Calculated properties

compound & space group & method & density of states within about 0.2 eV of the Fermi level [states/eV per atom] & spin polarisation near the Fermi level [%] & largest spin moment on one atom [μB] \\
\hline
Ni$_2$Rh$_5$Re & I4/mmm, no. 139 & GGA-PBEsol & 1.207 & -10.07 & 0.251 \\